Q: What does HISS give for an O-vacancy defect near the SiO2–4H-SiC(1-100) interface (4.4 Å deep in the a-SiO2 layer measured from interface 1, bonded to 2 Si) (remark: one site in one model; the same calculation in HSE06 missed its lab check)?
A: The defect level (+2/0) above E_V of 4H-SiC is 0.97 eV.